DFT results

crystal; system; theory; remark; result
α-cristobalite SiO2(101) with 4.9 single silanols per nm²; "reaction O-Si(nPr)Cl2* + H2O → O-Si(nPr)Cl(OH)* + HCl (co-reactant's ligand exchange; following O-H* + Si(nPr)Cl3 → O-Si(nPr)Cl2* + HCl; the grafted Si is bonded to one O of the surface), 1.63 nm² cell"; transition-state theory on r²SCAN+rVV10; this method missed its lab check on barriers; "log10 of the rate constant of crossing the barrier in s⁻¹ (from the adsorbed state, 300 °C) 6.1; log10 of the rate constant of crossing the barrier in s⁻¹ (from the adsorbed state, 400 °C) 7.0"
clean Si(001)-2×1 with rebonded SB steps; reaction Si2H6(g) → Si2H5* + H* (dissociative adsorption) at the two atoms of the upper terrace's last dimer (bare Si and bare Si), 4.73 nm² cell; transition-state theory on HSE06-D3(BJ)//r²SCAN+rVV10; "r2SCAN+rVV10 missed its lab check on barriers; the steps were kept buckled, though a level form with spins is lower in some methods"; "log10 of the rate constant of crossing the barrier in s⁻¹ (from the adsorbed state, 800 °C) 10.1; log10 of the rate constant of crossing the barrier in s⁻¹ (from the adsorbed state, 1000 °C) 10.4"